Calculated properties

At the harmonic transition-state theory on RPBE//rev-vdW-DF2 level, the reaction Ni(EtCp)2* → Ni(cyclo[C(CHCH3)CHCHCHCH])(EtCp)* + H* on Al/Ni-terminated NiAl(110) precovered with 11.0 H per nm² (A = 1.64 nm²) (remark: may be too fast, as any rise to the separated fragments isn't counted) shows a log10 of the unblocked reaction probability per gas-surface encounter at 300 °C (no blocking by the layer) of -20.3.

At the harmonic transition-state theory on optB88-vdW//rev-vdW-DF2 level, the reaction CH3CH2I* → CH3CHI* + H* on Mo(110) precovered with 2.3 acac per nm² (1.75 nm² cell, acac: acetylacetonate) (remark: the same calculation in rev-vdW-DF2 missed its lab check on clean surfaces' barriers; the layer has a lower arrangement that the search missed; any barrier to entering the layer is left out) shows a log10 of the unblocked reaction probability per gas-surface encounter at 300 °C (no blocking by the layer) of -3.6.

At the harmonic transition-state theory on rev-vdW-DF2 level, the dissociation of adsorbed (CH3)2NNH2 to adsorbed N(CH3)2 and NH2 on the Ru(0001) surface with PF3 preadsorbed at a coverage of 2.9 nm⁻² (A = 1.02 nm²) (remark: this method missed its lab check on clean surfaces' barriers; any barrier to entering the layer is left out; may be too fast, as any rise to the separated fragments isn't counted) shows a log10 of the unblocked reaction probability per gas-surface encounter at 300 °C (no blocking by the layer) of 0.0.

At the harmonic transition-state theory on RPBE//rev-vdW-DF2 level, the reaction SiHCl3* → SiCl3* + H* on Si-terminated tetragonal MoSi2(112) precovered with 4.0 N(CH3)2 per nm² (1.24 nm² cell) (remark: the barrier may be too low, as DFT didn't follow the whole path; may be too fast, as any rise to the separated fragments isn't counted) shows a log10 of the unblocked reaction probability per gas-surface encounter at 300 °C (no blocking by the layer) of -17.7.

According to harmonic transition-state theory on optB88-vdW//rev-vdW-DF2, the reaction (CH3)2NNH2* → N(CH3)2* + NH2* on Ir(111) precovered with 2.5 Me-amd per nm² (1.61 nm² cell, Me-amd: N,N'-dimethylacetamidinate) (remark: the same calculation in rev-vdW-DF2 missed its lab check on clean surfaces' barriers; any barrier to entering the layer is left out; may be too fast, as any rise to the separated fragments isn't counted) has a log10 of the unblocked reaction probability per gas-surface encounter at 300 °C (no blocking by the layer) of 0.0.

According to harmonic transition-state theory on rev-vdW-DF2, the step (CH3)2NNH2* → CH3N(CH2)NH2* + H* on hfac-precovered Rh(111) (1.3 hfac/nm²) (1.57 nm² cell, hfac: hexafluoroacetylacetonate) (remark: this method missed its lab check on clean surfaces' barriers; any barrier to entering the layer is left out; may be too fast, as any rise to the separated fragments isn't counted) has a log10 of the unblocked reaction probability per gas-surface encounter at 300 °C (no blocking by the layer) of 0.0.

At the harmonic transition-state theory on r2SCAN+rVV10//rev-vdW-DF2 level, the surface reaction SiH2I2* → SiH2I* + I* on silicon-terminated NbSi2(10-12) precovered with 3.9 N(CH3)2/nm² (A = 1.53 nm²) (remark: the same calculation in rev-vdW-DF2 missed its lab check on clean surfaces' barriers; the layer rearranges into a higher form than its reference, and a lower one may exist; any barrier to entering the layer is left out; only an estimate, as no saddle converged) shows a log10 of the unblocked reaction probability per gas-surface encounter at 300 °C (no blocking by the layer) of -7.7.

At the harmonic transition-state theory on r2SCAN+rVV10//rev-vdW-DF2 level, the reaction CoCp(CO)2* → Co(CO)2* + (Cp)* on Co/Si-terminated CoSi(100) precovered with 6.4 Cl per nm² (1.56 nm² cell) (remark: the same calculation in rev-vdW-DF2 missed its lab check on clean surfaces' barriers; the surface itself rearranges; the energy of spin polarization is rev-vdW-DF2's; the layer rearranges into a higher form than its reference, and a lower one may exist; any barrier to entering the layer is left out; DFT didn't follow the whole path; the slab's lower magnetic state isn't used; may be too fast, as any rise to the separated fragments isn't counted) shows a log10 of the unblocked reaction probability per gas-surface encounter at 300 °C (no blocking by the layer) of -8.9.